Cu₂Cl₃ [#167]
functional: MACE-MPA-0 (machine-learned potential)
atomic volume: 18.8 Å³ per atom